{"compound": "monoclinic HfO2", "system": "Si-Ti pair (Si_Hf–Ti_Hf), charge +1, spin 1/2, about C1 symmetry, nucleus: Ti with 6 O at 1.81 to 2.28 Å, part of the defect, 3.16 Å from the atom with the most spin", "method": "r2SCAN on HSE06 geometries", "remark": "transition-metal guests' couplings missed their lab check; a lower, rearranged state exists; in a test radical the isotropic part was over 25% off the all-electron value", "isotropic HFCC of titanium-47 [MHz]": 0.22, "⁴⁷Ti anisotropic hyperfine coupling b (A∥ = a + 2b) [MHz]": -0.09}
{"compound": "the aqueous equilibrium [Mn(H2O)6]³⁺ + C4H4O6²⁻ ⇌ [Mn(C4H4O6)(H2O)4]⁺ + 2 H2O", "system": "ligand, in any protonation state: L-tartrate", "method": "PBE0-D3(BJ)/SMD//B3LYP-D4 with 12 explicit outer waters", "remark": "the same calculation in ωB97M-V/SMD missed its lab check; the method's mean absolute error on like measurements is 3.3 log units", "binding constant expressed as log10 K at 25 °C": 11.5}
{"compound": "Ru(tmm)(CO)3 adsorbed on Ru(10-15) precovered with 11.8 H per nm²", "system": "1.69 nm² cell, tmm: trimethylenemethane", "method": "rev-vdW-DF2", "remark": "this method missed its lab check on clean surfaces; a ligand is bound by another atom than usual; it may split as it lands", "change in adsorption energy relative to the clean surface (positive = weaker binding) [eV]": 1.29}
{"compound": "the gas-phase insertion In(CH3)3 + SiHCl → In(SiHClCH3)(CH3)2", "method": "ωB97X-D3(BJ)", "net atomic charge of In in the product from Hirshfeld population analysis [e]": 0.49, "net atomic charge of Si in the product from Hirshfeld population analysis [e]": 0.18}
{"compound": "beta-Ga2O3", "system": "As substituting for Ga, charge +1, spin 1/2, on the Ga site with 4 O at a mean 1.84 Å, about Cs symmetry, nucleus: Ga with 4 O at 1.83 to 1.86 Å, 5.89 Å from the atom with the most spin", "method": "DD-PBE0 on HSE06 geometries", "remark": "this charge is never the stable one", "⁶⁹Ga quadrupole coupling constant [MHz]": 14.3, "Voronoi atomic spin population ρ [electrons]": 0.002}
{"compound": "monoclinic ZrO2", "space_group": "P21/c", "system": "Al on Zr's site next to C on O's site, charge 0, spin 1/2, on the O site with 3 Zr at a mean 2.09 Å, about C1 symmetry, nucleus: Al with 3 O at 1.78 to 1.89 Å and 1 C at 1.95 Å, part of the defect, 1.95 Å from the atom with the most spin", "method": "HSE", "remark": "this charge is never the stable one; the isotropic part lacks core polarization", "²⁷Al principal hyperfine constant Aii (smallest in magnitude) [MHz]": -29.8, "intermediate-magnitude principal component of A(²⁷Al) [MHz]": -35.1, "largest-magnitude principal value of the ²⁷Al hyperfine tensor [MHz]": -35.8}
{"compound": "adsorbate-free Co(0001)", "system": "C atom (bonded to 2 H and 2 C; one of 2 alike) of intact adsorbed tricarbonyl(1,3-cyclohexadiene)ruthenium, θ = 1.19 nm⁻²", "method": "r2SCAN ΔSCF on r2SCAN+rVV10 geometries", "remark": "its lab check passed, but had no case like this; the hole is probably overscreened in this small cell; a charge-transfer final state, so the main line may lie higher", "C 1s binding energy (referenced to the Fermi level, calibrated to one measured line) [eV]": 284.78}
{"compound": "initially bare Al(111), then modified (added O: 4.8 per nm²)", "system": "recoil ejection of Al from the surface, kick along the outward normal to the Al atom, which has 8 Al-Al and 2 Al-O bonds to the surface and lies 0.70 Å below the highest atom, 0.83 nm² cell at 0 K", "method": "r2SCAN molecular dynamics", "remark": "not checked against measurements", "estimated final outward KE of ejected Al following a recoil of 6.754 eV [eV]": 0.12, "estimated final outward KE of ejected Al following a recoil of 9.012 eV [eV]": 2.58}
{"compound": "SiO2", "space_group": "P42/mnm, no. 136", "system": "decohesion between adjacent (001) planes, rutile structure, cleaved between atomic layers 1.33 Å apart, both surfaces terminated by Si and O", "method": "r²SCAN", "surface broken bond density Db [per nm²]": 22.8, "elastic stiffness C′_33 (x′_3 along the plane normal) [GPa]": 766}
{"compound": "bixbyite In2O3", "system": "Se substituting for O, q = +4, Se relaxed off-site to a vacancy–interstitial-like geometry, no electron–phonon scattering, defect density 1e20 cm⁻³", "method": "PBEsol (partly with r2SCAN force constants) + T-matrix and Boltzmann transport", "remark": "the same calculation in r2SCAN missed its lab check on dopants that give free carriers; the defect's scattering is probably a little low", "mean phonon-defect scattering rate τ⁻¹ at a frequency of 0.5 THz [ns⁻¹]": 0.46, "mean phonon-defect scattering rate τ⁻¹ at a frequency of 1 THz [ns⁻¹]": 10, "mean phonon-defect scattering rate τ⁻¹ at a frequency of 1.5 THz [ns⁻¹]": 140, "mean phonon-defect scattering rate τ⁻¹ at a frequency of 2 THz [ns⁻¹]": 220, "mean phonon-defect scattering rate τ⁻¹ at a frequency of 3 THz [ns⁻¹]": 190, "mean phonon-defect scattering rate τ⁻¹ at a frequency of 4 THz [ns⁻¹]": 170}
{"compound": "amorphous In-Ga oxide (In:Ga = 2:1)", "system": "In atom (bonded to 6 O at 2.11 to 2.32 Å), defect-free, quenched sample 4", "method": "r²SCAN", "remark": "such values missed their lab check, which had only other elements; a learned potential made the glass", "¹¹⁵In nuclear quadrupole coupling constant (C_Q) [MHz]": 205, "electric field gradient asymmetry parameter": 0.80}
{"compound": "elementary step *Al(N(CH3)3) → *Al + *N(CH3)3 over Pt(111)", "method": "r2SCAN+rVV10//rev-vdW-DF2", "remark": "this method puts whole depositions too far uphill", "ΔEr (each adsorbed species calculated separately) [eV]": 0.63}